Simulation summary

Calculations on CuNb$_{6}$P$_{2}$ [P-62m, hexagonal] with DFT-PBEsol yield a bulk elastic modulus of 208 GPa.

Calculations on cobalt(II) fluorosulfate [P-3, trigonal] with SOGGA (remark: doubtful: it includes the strain energy of another functional's geometry) yield an E$_{form}$ of -1.4 eV/atom.